| Crystal | Symmetry | Method | Result |
|---|---|---|---|
| KPaTe2 | No. 166 | r2SCAN+rVV10 | Pa 6d partial density of states at the Fermi level per eV per Pa atom 0.52; Pa 5f partial density of states at the Fermi level per eV per Pa atom 0.89; Te 5s partial density of states at the Fermi level per eV per Te atom 0.003; Te 5p partial density of states at the Fermi level per eV per Te atom 0.045 |
| Hf4AlC2Sb | P-6m2 | r2SCAN | Hf 5d partial density of states at the Fermi level per eV per Hf atom 0.36; Al 3p partial density of states at the Fermi level per eV per Al atom 0.11; C 2p partial density of states at the Fermi level per eV per C atom 0.050; Sb 5s partial density of states at the Fermi level per eV per Sb atom 0.017; Sb 5p partial density of states at the Fermi level per eV per Sb atom 0.48 |
| Ti5AlSn3 | No. 193 | r2SCAN | Ti 3d partial density of states at the Fermi level per eV per Ti atom 0.94; Al 3p partial density of states at the Fermi level per eV per Al atom 0.23; Sn 5s partial density of states at the Fermi level per eV per Sn atom 0.010; Sn 5p partial density of states at the Fermi level per eV per Sn atom 0.093 |
| Sc2AgIn3 | No. 25 | r2SCAN | Sc 3d partial density of states at the Fermi level per eV per Sc atom 1.09; Ag 4d partial density of states at the Fermi level per eV per Ag atom 0.053; In 5s partial density of states at the Fermi level per eV per In atom 0.024; In 5p partial density of states at the Fermi level per eV per In atom 0.25 |
| Fe3CoPt6 | No. 11 | r2SCAN | Fe 3d partial density of states at the Fermi level per eV per Fe atom 0.70; Co 3d partial density of states at the Fermi level per eV per Co atom 0.54; Pt 5d partial density of states at the Fermi level per eV per Pt atom 0.26 |
| Sc3GeN | No. 63 | r2SCAN | Sc 3d partial density of states at the Fermi level per eV per Sc atom 0.87; Ge 4s partial density of states at the Fermi level per eV per Ge atom 0.013; Ge 4p partial density of states at the Fermi level per eV per Ge atom 0.17; N 2p partial density of states at the Fermi level per eV per N atom 0.033 |
| Ti10GeBi6 | No. 162 | r2SCAN | Ti 3d partial density of states at the Fermi level per eV per Ti atom 1.00; Ge 4s partial density of states at the Fermi level per eV per Ge atom 0.007; Ge 4p partial density of states at the Fermi level per eV per Ge atom 0.044; Bi 6s partial density of states at the Fermi level per eV per Bi atom 0.006; Bi 6p partial density of states at the Fermi level per eV per Bi atom 0.070 |
| La2Rh3Ga5 | Ibam | r2SCAN | La 5d partial density of states at the Fermi level per eV per La atom 0.59; La 4f partial density of states at the Fermi level per eV per La atom 0.070; Rh 4d partial density of states at the Fermi level per eV per Rh atom 0.39; Ga 4s partial density of states at the Fermi level per eV per Ga atom 0.040; Ga 4p partial density of states at the Fermi level per eV per Ga atom 0.33 |